- GaAg$_2$Li in Fm$\bar{3}$m, no. 225, neutral Ga vacancy (VGa), 32-atom simulation cell: DFT (PBEsol) mean radial displacement of the defect's first coordination shell (positive outward) -0.076 Å, maximum host-atom displacement 0.076 Å